Computed values

## interstitial O near the interface of SiO2 on the polar faces of 4H-SiC (model 3), 0.1 Å into the 4H-SiC from interface 1, the Si face, (0001), of 4H-SiC against SiO2, bonded to 1 C + 1 Si at charge 0, Fermi level at the VBM of 4H-SiC, against O2 molecules
r2SCAN results
remark: one site in one model; not checked against measurements
formation energy (charge 0): -0.95 eV

## Ga on As's site near the interface of Al2O3 on cation-terminated In0.5Ga0.5As(001), 2.6 Å into the In0.5Ga0.5As from interface 1, the upper cation-terminated (001) face of In0.5Ga0.5As against Al2O3, at a site bonded to 2 Ga + 2 In, Fermi level at the VBM of In0.5Ga0.5As, against α-Ga and grey As
HISS results
remark: one site in one model; includes a wider rearrangement of the stack; not converged with the cell's size; a hybrid's energy for a metal is a doubtful reference; not checked against measurements
formation energy (charge 0): 1.12 eV

## SiHCl2 adsorbate on a tetragonal MoSi2(112) slab with Si termination and a pre-existing I adlayer of 5.6 atoms nm⁻², 1.24 nm² cell
r2SCAN+rVV10//rev-vdW-DF2 results
remark: the same calculation in rev-vdW-DF2 missed its lab check on clean surfaces; the surface itself rearranges; the layer rearranges into a higher form than its reference, and a lower one may exist; the search may have missed a lower arrangement of the layer
formation energy (against HCl(g), SiH4(g) and H2(g)): -1.66 eV

## Cu_i near the SiO2/Si0.75Ge0.25(001) interface, Si0.75Ge0.25 strained to Si, 2.3 Å into the Si0.75Ge0.25 from interface 2, bonded to 1 Ge + 5 Si at charge +1, Fermi level at the VBM of Si0.75Ge0.25, against fcc Cu
HSE06 results
remark: one site in one model; a hybrid's energy for a metal is a doubtful reference; not checked against measurements
formation energy (charge +1): 0.89 eV

## atomic Cu adsorbed on Al-terminated θ-CuAl2(001) precovered with 5.5 Cu per nm², 1.46 nm² cell
rev-vdW-DF2 results
remark: this method missed its lab check on clean surfaces; the surface itself rearranges; an adsorbed state may be short-lived; the layer has a lower arrangement that the search missed
formation energy (against Cu(s)): -0.28 eV
change in adsorption energy from the clean surface (positive if weaker): -0.67 eV

## Al(iPr-amd) adsorbed on Al/Cu-terminated η2-CuAl(001) (axes b < c < a), iPr-amd: N,N'-diisopropylacetamidinate
optB88-vdW//rev-vdW-DF2 results
remark: the same calculation in rev-vdW-DF2 missed its lab check
formation energy (against Al(s), CH4(g), NH3(g) and H2(g)): 4.77 eV

## O adatom on Ru(0001) with a preadsorbed N,N′-dimethylacetamidinate coverage of 1.9 nm⁻², 1.59 nm² cell, Me-amd: N,N'-dimethylacetamidinate
optB88-vdW//rev-vdW-DF2 results
remark: the same calculation in rev-vdW-DF2 missed its lab check on clean surfaces
formation energy (against H2O(g) and H2(g)): -0.69 eV

## Ir adatom on B-precovered Ir(111) (23.3 B/nm²), 1.03 nm² cell
optB88-vdW//rev-vdW-DF2 results
remark: the same calculation in rev-vdW-DF2 missed its lab check on clean surfaces; the search may have missed a lower arrangement of the layer
formation energy (against Ir(s)): 0.04 eV
change in adsorption energy from the clean surface (positive if weaker): -1.69 eV

## extra H atom at an interstitial site near the amorphous Y2O3/amorphous SiO2 interface, 1.3 Å into the amorphous SiO2 from interface 1, bonded to 1 O at charge +1, bonded to 1 Si at charge -1, Fermi level at the VBM of amorphous Y2O3, against H2 molecules
HISS results
remark: one site in one model; not checked against measurements
formation energy (charge +1): -3.58 eV
formation energy (charge 0): 2.49 eV

## H interstitial near the Ge(001) interface with HfO2, 0.5 Å into the Ge from interface 2, the lower (001) face of Ge against HfO2, bonded to 1 O at charge +1, bonded to 1 O at charge -1, Fermi level at the VBM of Ge, against H2 molecules
HISS results
remark: one site in one model; not checked against measurements
formation energy (charge 0): 1.93 eV

## CH3CHOH adsorbate on Rh(111) with an existing adlayer of 1.9 C5H4Me per nm², 1.57 nm² cell
r2SCAN+rVV10//rev-vdW-DF2 results
remark: the same calculation in rev-vdW-DF2 missed its lab check on clean surfaces; the slab's lower magnetic state isn't used
formation energy (against CH4(g), H2O(g) and H2(g)): 1.47 eV

## interstitial O near the interface of orthorhombic Hf0.5Zr0.5O2(100) on amorphous SiO2, 1.0 Å into the amorphous SiO2 from interface 2, bonded to 1 O at charge +2, bonded to 1 Hf + 1 Si at charge -2, Fermi level at the VBM of orthorhombic Hf0.5Zr0.5O2, against O2 molecules
HSE06 results
remark: one site in one model; includes a wider rearrangement of the stack; not checked against measurements
formation energy (charge +1): -1.83 eV

## vacant O site in amorphous In–Si–Zn oxide (In:Si:Zn = 3:1:2), mean over sites, Fermi level at the conduction band minimum, against ½O2
HSE06 results
remark: a learned potential made the glass; not checked against measurements
formation energy (charge +2): 2.96 eV

## O vacancy near the amorphous SiO2/β-Ga2O3(-201) interface, 3.1 Å into the amorphous SiO2 from interface 2, at a site bonded to 2 Si, Fermi level at the VBM of β-Ga2O3, against O2 molecules
HISS results
remark: one site in one model; not checked against measurements
formation energy (charge 0): 5.66 eV

## F on O's site in amorphous Ga-Zn oxide (Ga:Zn = 1:1), at an O site originally bonded to Ga at 1.83 Å, Ga at 1.84 Å, Zn at 1.98 Å, Fermi level at the conduction band minimum, against ½F2 and ½O2
HSE06 results
remark: a learned potential made the glass; not checked against measurements; one site in one model; includes a lasting rearrangement of the glass
formation energy (charge +1): 0.49 eV

## phosphorus on the indium site near the Al2O3/InP(001) interface (In-terminated InP), 0.9 Å into the InP from interface 1, the upper cation-terminated (001) face of InP against Al2O3, at a site bonded to 2 O + 2 P, Fermi level at the VBM of InP, against black P and tetragonal In
HISS results
remark: one site in one model; includes a wider rearrangement of the stack; a hybrid's energy for a metal is a doubtful reference; not checked against measurements
formation energy (charge 0): 0.85 eV
formation energy (charge -2): 4.88 eV

## N_O defect near the interface between amorphous Al2O3 and the amorphous InGa3Zn2O8 beneath it, 1.2 Å into the amorphous Al2O3 from interface 1, at a site bonded to 2 Al + 1 Ga, Fermi level at the VBM of amorphous InGa3Zn2O8, against N2 molecules and O2 molecules
HSE06 results
remark: one site in one model; not checked against measurements
formation energy (charge 0): 4.98 eV
formation energy (charge -1): 6.98 eV

## Al vacancy near the SiO2/polar-Al0.25Ga0.75N interfaces, 3.9 Å into the Al0.25Ga0.75N from interface 2, the N face, (000-1), of Al0.25Ga0.75N against SiO2, at a site bonded to 4 N, Fermi level at the VBM of Al0.25Ga0.75N, against fcc Al
HISS results
remark: one site in one model; a broken-symmetry spin state; a hybrid's energy for a metal is a doubtful reference; not checked against measurements
formation energy (charge +1): 8.49 eV

## SiHI2 adsorbate on a tetragonal WSi2(112) slab with Si termination and a pre-existing F adlayer of 14.5 atoms nm⁻², 1.24 nm² cell
rev-vdW-DF2 results
remark: this method missed its lab check on clean surfaces; the surface itself rearranges; the layer rearranges into a higher form than its reference, and a lower one may exist; the layer has a lower arrangement that the search missed; may include a further rebuilding of the surface
formation energy (against HI(g), SiH4(g) and H2(g)): -1.98 eV

## vacant Si site near the boundary between Si4O5N2 and a Si(001) substrate, 7.7 Å into the Si from interface 1, at a site bonded to 4 Si, Fermi level at the VBM of Si, against Si
HSE06 results
remark: one site in one model; a nearby site is lower; a lower state of another sort isn't counted; not checked against measurements
formation energy (charge +1): 3.86 eV

## a Si vacancy near the interface of ZrO2/SiO2 on Si(001), 7.2 Å into the Si from interface 1, the upper (001) face of Si against SiO2, at a site bonded to 4 Si, Fermi level at the VBM of Si, against Si
HSE06 results
remark: one site in one model; the defect moves or rebonds away from this site; not checked against measurements
formation energy (charge -1): 4.75 eV

## SiH2CH3 on PtSi(011) (axes b < a < c), Si termination, precovered with 6.3 Cl per nm², 1.58 nm² cell
RPBE//rev-vdW-DF2 results
remark: the same calculation in rev-vdW-DF2 missed its lab check on clean surfaces; the surface itself rearranges
formation energy (against CH4(g), SiH4(g) and H2(g)): 1.17 eV
change in adsorption energy from the clean surface (positive if weaker): 1.40 eV

## CHCHNH adsorbed on Al-terminated NiAl(100)
r2SCAN+rVV10//rev-vdW-DF2 results
remark: the same calculation in rev-vdW-DF2 missed its lab check
formation energy (against CH4(g), NH3(g) and H2(g)): 0.80 eV

## Si_Hf defect near the interface between amorphous HfO2 and the amorphous In3GaZn2O8 beneath it, 0.2 Å into the amorphous In3GaZn2O8 from interface 1, at a site bonded to 6 O, Fermi level at the VBM of amorphous In3GaZn2O8, against Si and hcp Hf
r2SCAN results
remark: one site in one model; not checked against measurements
formation energy (charge +1): 3.27 eV

## SiCl3 adsorbed on Si-terminated Mo3Si(110) precovered with 11.8 N per nm², 1.35 nm² cell
rev-vdW-DF2 results
remark: this method missed its lab check on clean surfaces; the surface itself rearranges; the layer rearranges into a lower form than its reference; may include a further rebuilding of the surface
formation energy (against HCl(g), SiH4(g) and H2(g)): -3.26 eV
change in adsorption energy from the clean surface (positive if weaker): 0.47 eV

## CH2 adsorbed on Co/Si-terminated CoSi(100) precovered with 6.8 CH3 per nm², 1.17 nm² cell
RPBE//rev-vdW-DF2 results
remark: the same calculation in rev-vdW-DF2 missed its lab check on clean surfaces; the layer rearranges into a higher form than its reference, and a lower one may exist
formation energy (against CH4(g) and H2(g)): 2.07 eV
change in adsorption energy from the clean surface (positive if weaker): 0.86 eV

## an interstitial O2 molecule in amorphous In-Ga-Zn oxide (In:Ga:Zn = 2:1:2), at a site beside a void where it rests at charge 0 as a triplet O2 molecule, with O bonded to no metal, and O bonded to no metal, Fermi level at the conduction band minimum, against O2 gas
r2SCAN results
remark: a learned potential made the glass; not checked against measurements, and a related check on crystals missed; without dispersion; one site in one model
formation energy (charge -1): 0.70 eV
formation energy (charge -2): -0.06 eV

## H atom adsorbed on Mo(321) at a Br precoverage of 7.2 nm⁻², 1.11 nm² cell
rev-vdW-DF2 results
remark: this method missed its lab check on clean surfaces
formation energy (against H2(g)): -0.74 eV
change in adsorption energy from the clean surface (positive if weaker): 0.03 eV

## O-site F dopant in low-density a-InGaZnO4 (5.24 g/cc), at an O site originally bonded to Ga at 1.87 Å, In at 2.11 Å, In at 2.15 Å, Fermi level at the conduction band minimum, against ½F2 and ½O2
HSE06 (relaxed in HSE06) results
remark: a learned potential made the glass; not checked against measurements; one site in one model; it settled at another place or with other bonds
formation energy (charge +1): -0.55 eV

## Si_Ga near the interface of the SiO2-capped polar faces of GaN, 3.3 Å into the GaN from interface 1, the Ga face, (0001), of GaN against SiO2, at a site bonded to 4 N, Fermi level at the VBM of GaN, against Si and α-Ga
HISS results
remark: one site in one model; a hybrid's energy for a metal is a doubtful reference; not checked against measurements
formation energy (charge +1): -3.53 eV
formation energy (charge 0): -0.11 eV
formation energy (charge -1): 4.06 eV

## interstitial H near the interface of amorphous Al2O3 on amorphous SiO2, 4.3 Å into the amorphous SiO2 from interface 2, bonded to 1 O at charge +1, bonded to 1 Si at charge -1, Fermi level at the VBM of amorphous Al2O3, against H2 molecules
HISS results
remark: one site in one model; its rebonding leaves an atom further out short of a bond; the H stays a proton, with its electrons on the stack's own atoms; not checked against measurements
formation energy (charge 0): 2.09 eV

## CH3NHCH adsorbed on the Co/Si termination of CoSi2(110)
rev-vdW-DF2 results
remark: this method missed its lab check
formation energy (against CH4(g), NH3(g) and H2(g)): 1.45 eV